DFT results

compound, space group, theory, remark, result
ordered Mg0.75Cd0.25Se, "P-43m, #215", r2SCAN and r2SCAN+rVV10, signs depend on the cell's orientation, r41 -1.30 pm/V
Ti3O3N2, "Cm, #8", DFT-r2SCAN, signs depend on the cell's orientation, r23 6.47 pm/V; r53 -4.10 pm/V; r33 3.18 pm/V; r42 2.66 pm/V; r31 -2.35 pm/V; r62 2.23 pm/V
Sr3As4, "Fdd2, #43", r2SCAN and r2SCAN+rVV10, signs depend on the cell's orientation, r33 -3.25 pm/V; r42 -3.11 pm/V; r51 -3.00 pm/V; r23 -1.84 pm/V; r13 -1.64 pm/V
YCuSc4S8, "R3m, #160", DFT-r2SCAN, signs depend on the cell's orientation, r33 -4.48 pm/V; r51 1.91 pm/V; r22 -1.63 pm/V; r13 1.27 pm/V